AgGaCr4Se8 (F-43m)
functional: DFT-r2SCAN
one-dimensional rms displacement of Ag atoms at 298 K: 0.112 angstrom
one-dimensional rms displacement of Ga atoms at 298 K: 0.090 angstrom
one-dimensional rms displacement of Cr atoms at 298 K: 0.086 angstrom
one-dimensional rms displacement of Se atoms at 298 K: 0.088 angstrom

O3-type NaCrO2
functional: r2SCAN+U
one-dimensional rms displacement of Na atoms at 298 K: 0.085 angstrom
one-dimensional rms displacement of Cr atoms at 298 K: 0.055 angstrom
one-dimensional rms displacement of O atoms at 298 K: 0.065 angstrom